First-principles data

Ru(CO)₃_ads → Ru(CO)₂_ads + CO_ads step on the Ru/Si-terminated surface of CsCl-type RuSi(110); RPBE//rev-vdW-DF2; activation energy from the adsorbed reactant 0.46 eV
Cu [Fm3̄m], brittle cleavage along a (111) sheet of Sc solutes occupying Cu lattice sites, 4.52 Sc per nm² or 1 per 4 primitive cells of the plane, neutral cell, cut between atomic planes 2.06 Å apart; r²SCAN; cleavage stress σ at an opening of 0.25 Å (unrelaxed) 16.4 GPa; cleavage stress σ at an opening of 0.45 Å (unrelaxed) 19.8 GPa; cleavage stress σ at an opening of 0.5 Å (unrelaxed) 19.9 GPa; cleavage stress σ at an opening of 0.65 Å (unrelaxed) 19.3 GPa; cleavage stress σ at an opening of 0.9 Å (unrelaxed) 16.6 GPa; cleavage stress σ at an opening of 1.4 Å (unrelaxed) 10.1 GPa
the reaction CH2C(O)CHC(CH2)O* → CH2CCHC(CH2)O* + O* on Sc/Si-terminated ScSi(010) (axes c < a < b); harmonic transition-state theory on rev-vdW-DF2 (remark: this method missed its lab check on barriers; the program warned about an electronic state); log10 of the reverse rate coefficient in s⁻¹ per surface site at 300 °C, for unit coverages of the reacting species -1.3
fivefold-coordinated site on GaF₃(011̄2), reaction Ga(hfac)* + 2 F* → Ga vacancy + GaF2(hfac)(g) at a top Ga atom (originally bonded to 5 F), 2.01 nm² cell; RPBE//r2SCAN+rVV10 (remark: not checked against measurements); ΔE_des of the etch product 1.11 eV
the gas-phase reaction Ni(tmeda)Cl2 → Ni(CH3N(CH2)CH2CH2N(CH3)CH3)Cl + HCl, tmeda: tetramethylethylenediamine; rev-vdW-DF2//PBE0-D3(BJ) (remark: not checked against measurements; a ground state's spin is unsure); reaction enthalpy Δ_rH at T = 298 K 189.9 kJ mol⁻¹
HfCl4 adsorbed on amorphous Ta2O5 with 4.7 OH per nm², coverage 0.79 per nm², intact; rev-vdW-DF2//r2SCAN+rVV10 (remark: not checked against measurements; distant slab atoms move, so it may depend on the cell's size; one small patch, and a learned potential made the glass; the surface is metastable, as it has a lower form); E_slab+ads − E_slab − E_ads,free -1.84 eV
the reaction SiC* → C* + Si* on Si-terminated Mo3Si(110); harmonic transition-state theory on r2SCAN+rVV10//rev-vdW-DF2 (remark: the same calculation in rev-vdW-DF2 missed its lab check on barriers); log10 k_f(200 °C) in s⁻¹ 2.9; log10 k_f(300 °C) in s⁻¹ 4.6; log10 k_f(400 °C) in s⁻¹ 5.9; log10 of the reverse rate coefficient in s⁻¹ per surface site at 300 °C, for unit coverages of the reacting species 8.4
atomic Cl/TaC(100), clean surface, coverage 0.78 per nm²; rev-vdW-DF2 (remark: the same calculation in r2SCAN+rVV10 missed its lab check); E_slab+ads − E_slab − E_ads,free -3.88 eV; adsorption energy per half Cl₂ molecule consumed, free Cl₂ as reference -2.47 eV
RuCl₃ + HCl abstraction channel of the gas-phase H + RuCl₄ reaction; ωB97X-D3(BJ); Hirshfeld atomic charge of ruthenium in product 1 0.49 e; H–Cl internuclear separation for the new bond in the second-listed product 1.28 Å; Mayer bond order of the second product's new hydrogen–chlorine bond 0.99
the gas-phase dissociation HfH3(SH)⁻ → HfH3⁻ + SH; ωB97M-V//ωB97X-D3(BJ) (remark: not checked against measurements; a ground state's spin is unsure); ΔE_diss(0 K) 4.65 eV
isolated system of one neutral neon atom and one neutral cobalt atom, lowest electronic state found, relative to the separate atoms; scalar-relativistic LDA (remark: not checked against measurements); interaction energy ΔE_int at 1 Å 39.71 eV; interaction energy ΔE_int at 1.1 Å 23.75 eV; interaction energy ΔE_int at 1.2 Å 14.10 eV; interaction energy ΔE_int at 1.3 Å 8.312 eV; interaction energy ΔE_int at 1.4 Å 4.836 eV; interaction energy ΔE_int at 1.5 Å 2.868 eV
Ru(0001) (bare) versus SiOCH, represented by methylated amorphous SiO₂ with 2.8 Si–CH₃ and 1.4 OH per nm², initial uptake of tricarbonyl(trimethylenemethane)ruthenium after the inhibitor 1-hexyne (100 Pa; a layer with a one-molecule gap in each cell wherever it stays), precursor at 10 Pa; transition-state theory on rev-vdW-DF2//r2SCAN+rVV10 (no better than guessing on published processes) (remark: this method missed its lab check on sticking probabilities; first steps on ideal surfaces, not a film's selectivity; one patch of a glass that a learned potential made; the limits are for a further step that takes 1 s or no time; the slab may have a lower form; this approach missed its lab check on selectivity; uptake on Ru(0001) is rough; uptake on SiOCH may be too low); lower bound on log10 of the ratio of uptake rates, Ru(0001) to SiOCH, at 250 °C -19.1; lower bound on log10 of the ratio of uptake rates, Ru(0001) to SiOCH, at 350 °C -16.1; upper limit of log10 of the uptake rate on Ru(0001) over that on SiOCH at 250 °C -16.7; upper limit of log10 of the uptake rate on Ru(0001) over that on SiOCH at 350 °C -11.9
gas-phase reaction GaMe2Br → GaMeBr + Me; ωB97M(2)//PBE0-D3(BJ) (remark: not checked against measurements); enthalpy of bond dissociation at 298 K 316.5 kJ mol⁻¹
amorphous InGaZnO4 (cooled at 3 K/ps), O atom (bonded to 1 In, 1 Ga and 1 Zn; 3.51 Å from the defect) at interstitial H (charge -1; as a hydroxyl; nearest metals Ga at 2.6 Å, Ga at 2.6 Å, Zn at 3.1 Å, Zn at 3.1 Å and Zn at 3.2 Å); LAK on r2SCAN geometries (remark: such values missed their lab check; a learned potential made the glass; metals trap two of the electrons, and in HSE06 such forms are almost never as stable as charge +1; includes a lasting rearrangement of the glass); C_Q(¹⁷O) -2.18 MHz
isolated system of one neutral oxygen atom and one neutral cesium atom, lowest electronic state found, relative to the separate atoms; scalar-relativistic MP2 (remark: not checked against measurements); interaction energy ΔE_int at 1.1 Å 41.96 eV; interaction energy ΔE_int at 1.2 Å 24.03 eV; interaction energy ΔE_int at 1.3 Å 13.24 eV; interaction energy ΔE_int at 1.4 Å 6.794 eV; interaction energy ΔE_int at 1.5 Å 2.930 eV; interaction energy ΔE_int at 1.6 Å 0.605 eV
reaction cyclo[C(CHCH2)CCHCHCH]* → cyclo[C(CH)CCHCHCH]* + CH2* on Si-terminated IrSi(011) (axes b < a < c); harmonic transition-state theory on rev-vdW-DF2 (remark: this method missed its lab check on barriers); log10 k_f(200 °C) in s⁻¹ -0.8; log10 k_f(300 °C) in s⁻¹ 1.8; log10 k_f(400 °C) in s⁻¹ 3.6; log10 of the reverse rate coefficient in s⁻¹ per surface site at 300 °C, for unit coverages of the reacting species 4.7
Ruddlesden-Popper Sr2TiO4, (001) film at -0.5% biaxial strain, space group I4/mmm, the ideal Ruddlesden-Popper cell's axes a ≤ b; PBEsol (remark: the same calculation in PBEsol on the r2SCAN+rVV10 structure missed its lab check); high-frequency dielectric constant along a 5.15; ε^∞_bb 5.15; ε_∞ along c 4.82
(2×1)-reconstructed Si₀.₅Ge₀.₅(100) with each dimer atom capped by a single H, Mo atom (in ClMoO2; bonded to 2 O and Cl, and to Si of the surface) of the adsorbed product of the step Si-H* + MoO2Cl2 → Si-MoO2Cl* + HCl, coverage 0.82 per nm²; PBEsol ΔSCF on r2SCAN+rVV10 geometries (remark: not checked against measurements; one random arrangement of the alloy; the product may have lower forms; less sure, as electrons probably drifted into a level that the hole pulls down; less sure for a transition metal in a compound); Mo 3d5/2 CLS (reference: Mo bonded to 2 O and 2 Cl in MoO₂Cl₂ gas) -4.29 eV
isolated MgO(110) slab of 10 cation planes built from the B1 (Fm-3m) phase, in-plane lattice relaxed, with areas as cut, bare; one-shot HSE06 on r2SCAN+rVV10 orbitals and geometries (remark: not checked against measurements; the k-mesh can miss a band edge); mean ionization potential (IP) of the top and bottom surfaces 5.94 eV; electron affinity χ (two-surface average) 1.90 eV; calculated electronic band gap (counting any surface states) 4.04 eV
gas-phase reaction GaMe2(StBu) → GaMe2 + StBu; a collision-limit estimate on PBE0-D3(BJ) (remark: not checked against measurements); log10(k∞,max/s⁻¹) at 200 °C -18.8; log10(k∞,max/s⁻¹) at 300 °C -12.1; log10(k∞,max/s⁻¹) at 400 °C -7.5
CH₃CH(ads) → CH₃C(ads) + H(ads) on Si-terminated RhSi(011) (MnP type, axes b < a < c); rev-vdW-DF2; transition-state C–H bond length for the bond being broken 1.69 Å; absolute value of the transition-state imaginary frequency, frozen slab 750 cm-1; net atomic Bader charges summed over the adsorbate in the transition state -0.84 e; E_ZPE(TS) − E_ZPE(IS) -0.15 eV
amorphous SiO₂ film surface with an areal OH density of 4.1/nm², reaction O-H* + RuO4 → O-RuO3(OH)* at a full inhibitor layer of trimethoxy(phenyl)silane (bound by SiPh(OMe)3 + H* → SiC8H11O2* + CH4O; 2.1 per nm²), less one molecule per cell,, 1.45 nm² cell, gas at 10 Pa; transition-state theory on HSE06-D3(BJ)//r2SCAN+rVV10 (remark: not checked against measurements; a lower path may exist; its electronic state is in doubt; one patch of a glass that a learned potential made; the product can fall back, so it assumes a further step that takes 1 s; the reference layer relaxed to a lower form; the slab has a lower form; with estimated vibrations); log10 of the site-normalised net rate (s⁻¹) at 150 °C, parallel reactions not considered -24.8; log10 of the site-normalised net rate (s⁻¹) at 250 °C, parallel reactions not considered -22.4; log10 of the site-normalised net rate (s⁻¹) at 350 °C, parallel reactions not considered -20.7
polar o-ZrO₂ co-doped on the cation sublattice with Ga (6.25%) and Ta (6.25%), stress-free, one quasi-random Zr28Ga2Ta2O64 cell; PBEsol; mean static dielectric constant at fixed strain 27.3; static relative permittivity ε_r along the long axis a at constant strain 22.3; static dielectric constant along b at fixed strain 30.1; static dielectric constant parallel to the polarization axis c at constant strain 29.5
PtAl2 [Fm-3m], 0.2 at.% excess Al; RPBE + transition-state theory with r2SCAN vibrations (remark: the same calculation in r2SCAN missed its lab check on diffusion in compounds; a lower path may exist); local Arrhenius slope −k_B ∂ln D/∂(1/T) at 300 °C for net-transport, non-tracer D of whole formula units 2.91 eV; lg(D/(cm²/s)) for net, non-tracer transport of entire formula units, T = 100 °C -43.2; lg(D/(cm²/s)) for net, non-tracer transport of entire formula units, T = 300 °C -29.3; lg(D/(cm²/s)) for net, non-tracer transport of entire formula units, T = 400 °C -25.5
C54 TiSi2(001) with one adsorbed Al atom per cell, 157 Å² surface cell, with a the shortest axis and c the longest; PBEsol + Boltzmann transport (remark: the same calculation in r2SCAN missed its lab check on pure metals; the bare face reconstructs in this cell); degree of diffuse electron scattering, 1 - p (0 when purely specular) 0.457; dρ/d(1/t) per surface in the thick-film limit, averaged over transport directions 7.54 μΩ cm nm; surface-scattering contribution to the resistivity–thickness product per surface, thick-film limit, current along [100] 8.17 μΩ cm nm; surface-scattering contribution to the resistivity–thickness product per surface, thick-film limit, current along [010] 6.91 μΩ cm nm; diffuse scattering cross section per defect 33.2 Å²; Δ(ρt)/n_d with n_d in nm⁻² (clean surface as reference) 5.48 μΩ cm nm
c-Si, Ge_{Si}–N_{Si}, charge 0, spin 1/2, about C3v symmetry, nucleus: N with 3 Si at 1.84 Å, part of the defect, 3.09 Å from the atom with the most spin; HSE06 (remark: sensitive to the k-mesh); isotropic ¹⁴N hfcc 37.4 MHz; nitrogen-14 anisotropic hyperfine parameter (A∥ − a)/2 2.35 MHz; ¹⁴N nuclear quadrupole coupling constant -3.07 MHz; asymmetry parameter of the electric-field-gradient (EFG) tensor 0.00; N↑ − N↓ in the atom's Voronoi cell 0.076 electrons; PAW-sphere s spin population of the atom 0.012 electrons
amorphous Al₂O₃ film surface with an areal OH density of 7.2/nm², bis(ethylbenzene)molybdenum adsorbed, 2.22 nm² cell, gas at 10 Pa; transition-state theory on rev-vdW-DF2//r2SCAN+rVV10 (remark: not checked against measurements; one patch of a glass that a learned potential made; the slab has a lower form); log10 of the equilibrium fractional coverage by the intact molecule at 250 °C, ignoring reactions -5.9
a shorted capacitor of tetragonal (P4mm) PbTiO3 (001) between Pd(001) electrodes, 17 cation planes thick, ending in PbO, fcc Pd strained to fit the film, abrupt single-domain model, at the interface that the polarization points away from; r2SCAN+rVV10 (remark: not checked against measurements); areal density of O(film)–Pd(electrode) contacts 6.6 per nm²; shortest distance from a film oxygen atom to an electrode palladium atom 1.99 Å; average length of interfacial contacts between O atoms of the film and Pd atoms of the electrode 1.99 Å; areal density of Pb(film)–Pd(electrode) contacts 6.6 per nm²; shortest distance from a film lead atom to an electrode palladium atom 2.69 Å; average length of interfacial contacts between Pb atoms of the film and Pd atoms of the electrode 2.69 Å
second intermediate in the aqueous cleavage of the Si-Si bond of Si(SiH3)2(OH)-SiH3 (a cluster model of silicon) by HF, 4 further explicit waters, etchant at 1 mol/L, associative path; at this point: with the bond broken and a new group on the center; ωB97M-V/SMD//B3LYP-D4; IAO partial charge of the central Si 1.07 e; net atomic charge of the leaving Si from IAO population analysis -0.23 e; Si–F Wiberg index for the newly created bond 0.57
clean (111) surface of platinum, one impact of a neutral 4 eV Xe atom, incident at 45° from the normal, on a line that passes 1.40 Å from Pt at the top and 1.12 Å from Pt at the top, slab at 0 K, depths below the host's highest atom, negative above it; r2SCAN molecular dynamics (remark: one trajectory, not a mean); projectile nearest-neighbour distance after 1.3 fs 4.44 Å; projectile nearest-neighbour distance after 27.2 fs 3.96 Å; projectile nearest-neighbour distance after 53.7 fs 3.52 Å; projectile nearest-neighbour distance after 80.2 fs 3.16 Å; projectile nearest-neighbour distance after 107.4 fs 2.87 Å; projectile nearest-neighbour distance after 136.8 fs 2.55 Å
amorphous In-Ga-Zn oxide (In:Ga:Zn = 2:1:1), O atom (neighbours Zn at 1.95 Å (which has 4 O), Zn at 2.01 Å (4 O), In at 2.04 Å (4 O), Zn at 2.34 Å (5 O); 3.06 Å from the defect) at an O vacancy (charge 0; the missing O was bonded to 3 In and 1 Zn; nearest metals Zn at 1.7 Å, In at 2.1 Å, In at 2.1 Å, In at 2.6 Å and In at 3.5 Å); r²SCAN (remark: such values missed their lab check; a learned potential made the glass); C_Q(¹⁷O) -2.34 MHz; EFG tensor asymmetry 0.49
wurtzite AlN [P6₃mc], As_{Al} center, charge -2, As relaxed off the site; r²SCAN; on-site force constant of As along the softest direction 12.6 eV/Å²; intermediate principal value of the onsite force-constant tensor Φ_ii of the arsenic atom 13.6 eV/Å²; on-site force constant of As along the stiffest direction 14.6 eV/Å²